PBEsol gives N3 Y2 Zr1 [P3̄m1, trigonal] a formation enthalpy of -1.90 eV per atom. r2SCAN+rVV10 predicts that In1 Y2 [P6₃/mmc, hexagonal] has a formation enthalpy of -0.51 eV per atom.